When VRh6Pt5 in Cmmm is calculated with DFT (r2SCAN), the interband ε2 (3 eV) is 15 and the interband ε2 (5 eV) is 4.9.

When CaCu2F6 in C2/m is calculated with r2SCAN+U, the net magnetic moment is 0.00 μB/atom.

We ran r2SCAN+rVV10 shifted to the HSE06 gap on Ba5OSe4 in I4 and found that its refractive index at long wavelengths is 2.17, its electronic permittivity is 4.69, its refractive index at 589 nm is 2.28, its birefringence at long wavelengths is 0.009, its birefringence at 589 nm is 0.007 and its Abbe number is 12.

We ran DFT (r2SCAN) on RuZn4 in I4/m and found that its field gradient Vzz (Ru) is 7.08 ×10²¹ V/m², its field gradient's asymmetry (Ru) is 0.00, its quadrupole coupling size (Ru) is 78.7 MHz, its highest NQR line (Ru) is 23.6 MHz, its field gradient Vzz (Zn) is 5.34 ×10²¹ V/m² and its field gradient's asymmetry (Zn) is 0.95.

We ran hybrid DFT (HSE06) on YBi3Mo2O12 in C2/c and found that its computed band gap is 3.94 eV.

When Ca2Ni2Zn15 in R-3m is calculated with DFT (r2SCAN), the states at the Fermi level is 0.30 per eV per atom.

When Ta2Nb4C3S3 in C2/c is calculated with DFT (r2SCAN), the states at the Fermi level per eV per atom of its element (Ta 5d) is 0.61, the states at the Fermi level per eV per atom of its element (Nb 4d) is 0.76, the states at the Fermi level per eV per atom of its element (C 2p) is 0.081 and the states at the Fermi level per eV per atom of its element (S 3p) is 0.11.

We ran DFT (r2SCAN) on HfZrFe2Ir2Al2 in P-4m2 and found that its volume is 14.6 Å³/atom.

When Ca4NiSn8 in Pmm2 is calculated with DFT (r2SCAN), the mean Bader charge (Ca) is 1.34 e, the mean Bader charge (Ni) is -0.63 e and the mean Bader charge (Sn) is -0.59 e.

When La8GaAl2 in C2/m is calculated with DFT (r2SCAN), the width of hyperbolic range is 0.00 eV and the mean interband ε2 from 800 to 2500 nm is 50.

When RbFeCrF6 in C2 is calculated with r2SCAN+U, the field gradient Vzz (Cr) is 0.69 ×10²¹ V/m², the field gradient's asymmetry (Cr) is 0.33, the quadrupole coupling size (Cr) is 2.52 MHz and the highest NQR line (Cr) is 1.28 MHz.

We ran DFT (r2SCAN) on Ta3Nb2W4 in C2/m and found that its mean Bader charge (Ta) is 0.49 e, its mean Bader charge (Nb) is 0.31 e and its mean Bader charge (W) is -0.52 e.

When Sr2GaAlTe5 in Cmc2_1 is calculated with r2SCAN+rVV10 shifted to the HSE06 gap, the refractive index at long wavelengths is 2.87, the electronic permittivity is 8.22, the refractive index at 589 nm is 3.27, the birefringence at long wavelengths is 0.247, the birefringence at 589 nm is 0.450 and the onset of direct absorption at 1 per μm is 1.56 eV.

When BeGaAlSe4 in I-4 is calculated with DFT (r2SCAN), the hole mass (in the ab plane) is 0.87 m_e and the hole mass (along c) is 0.91 m_e.

When La4Ni4Bi3Sb5 in P-4m2 is calculated with r2SCAN+rVV10, the permittivity at 633 nm (ε1) is 2.3 and the permittivity at 633 nm (ε2) is 12.

We ran DFT (r2SCAN) on LaNiIr in C2/m and found that its absorption of a small sphere in water (400 to 700 nm) is 12 μm²/μm³ and its absorption of a small sphere in water (700 to 1350 nm) is 3.7 μm²/μm³.

When LaTi2Pt2 in I4/mmm is calculated with DFT (r2SCAN), the colour CIELAB (L*) is 78, the colour CIELAB (a*) is 2, the colour CIELAB (b*) is 8 and the colour CIELAB (C*) is 8.

We ran r2SCAN+rVV10 on C5H6N2OS in P2_1/c and found that its electron mass (at 7° from c) is 1.9 m_e, its electron mass (along b) is 4.5 m_e and its electron mass (at 7° from the normal to the bc plane) is 10 m_e.

We ran r2SCAN+U on CsV2WO8 in P-3m1 and found that its width of hyperbolic range is 0.32 eV and its mean interband ε2 from 800 to 2500 nm is 2.7.

We ran DFT (r2SCAN) on Sr3Ag3Zn8 in Immm and found that its interband ε2 (0.5 eV) is 96, its interband ε2 (0.75 eV) is 53, its interband ε2 (1 eV) is 45, its interband ε2 (1.25 eV) is 35, its interband ε2 (1.5 eV) is 27 and its interband ε2 (2 eV) is 13.

We ran DFT (r2SCAN) on MgZr2Mn in P4/mmm and found that its bulk modulus is 70 GPa.

When La2AgSnSe5 in Cmc2_1 is calculated with r2SCAN+rVV10, the field gradient Vzz (Ag) is 10.5 ×10²¹ V/m², the field gradient's asymmetry (Ag) is 0.08, the field gradient Vzz (Sn) is -4.91 ×10²¹ V/m² and the field gradient's asymmetry (Sn) is 0.03.

When Y2Pt5Ga in I4mm is calculated with DFT (r2SCAN), the field gradient Vzz (Y) is 5.37 ×10²¹ V/m², the field gradient's asymmetry (Y) is 0.12, the field gradient Vzz (Ga) is 4.12 ×10²¹ V/m², the field gradient's asymmetry (Ga) is 0.00, the quadrupole coupling size (Ga) is 17.0 MHz and the highest NQR line (Ga) is 8.52 MHz.

We ran DFT (r2SCAN) on NbRuGa in P-62m and found that its electrons per atom (filled shells, Ga 4p) is 2.2 and its band centre from the Fermi level (filled shells, Ga 4p) is -3.24 eV.

When Ca2Ir2ZnGe3 in Cm is calculated with DFT (r2SCAN), the shear modulus is 38.4 GPa, the Young's modulus is 97.1 GPa, the Poisson ratio is 0.27, the density is 8.21 g/cm³, the hydrostatic bulk modulus is 61.5 GPa and the universal anisotropy index is 1.3.

When YMgAl4 in Immm is calculated with DFT (r2SCAN), the mean Bader basin volume (Y) is 16.8 Å³, the mean Bader basin volume (Mg) is 6.8 Å³ and the mean Bader basin volume (Al) is 23.9 Å³.

When KCdSb in P4/nmm is calculated with r2SCAN+rVV10, the shear modulus is 14.3 GPa, the Young's modulus is 36.5 GPa, the Poisson ratio is 0.28, the density is 4.82 g/cm³, the hydrostatic bulk modulus is 27.2 GPa and the universal anisotropy index is 0.62.

We ran r2SCAN+rVV10 on C6H8Be2F6N4 in C2/c and found that its formation energy is -1.10 eV/atom.

When LiAc4AuO8 in Cmmm is calculated with r2SCAN with spin–orbit coupling, the valence spin splitting is 0.00 meV, the valence spin splitting coefficient α is 0.00 eV Å, the conduction spin splitting is 0.00 meV and the conduction spin splitting coefficient α is 0.00 eV Å.

We ran r2SCAN+rVV10 on YAgCdCl6 in P-31c and found that its electrons per atom (filled shells, Ag 4d) is 9.9, its band centre from the valence band top (filled shells, Ag 4d) is -1.36 eV, its electrons per atom (filled shells, Y 4d) is 1.6, its electrons per atom (filled shells, Cd 4d) is 10, its band centre from the valence band top (filled shells, Cd 4d) is -7.40 eV and its electrons per atom (filled shells, Cl 3p) is 5.5.

When KMgP3O9 in P-6c2 is calculated with DFT (r2SCAN), the gap slope with pressure is 60.3 meV/GPa, the computed gap slope with log volume is -3.86 eV, the computed least direct gap slope with log volume is -4.33 eV and the hydrostatic bulk modulus is 64.0 GPa.

When CuZnMnSnSe4 in I-4 is calculated with r2SCAN+rVV10, the mean electron effective mass is 1.20 m_e.